Calculated properties

- aluminum tungsten oxide (AlWO4) [No. 12]: DFT-r2SCAN mass density 7.69 g/cc, energy above the lowest-energy combination of other phases -16 meV atom⁻¹, cohesive energy E_c 6.53 eV per atom; vs experiment: density 7.69 g/cm³ (single crystal)
- CaZnSi [P63/mmc]: DFT-r2SCAN mass density 3.51 g/cc, energy above the lowest-energy combination of other phases -73 meV atom⁻¹, cohesive energy E_c 3.27 eV per atom, density of states at the Fermi energy 0.14 per eV per atom
- HfGeH [Cmcm]: DFT-r2SCAN mass density 10.42 g/cc, energy above the lowest-energy combination of other phases 235 meV atom⁻¹, cohesive energy E_c 4.52 eV per atom, density of states at the Fermi energy 0.36 per eV per atom
- lithium lutetium nickel boride (LiLuNi2B8) [No. 38]: DFT-r2SCAN mass density 6.07 g/cc, cohesive energy E_c 5.75 eV per atom, density of states at the Fermi energy 0.281 per eV per atom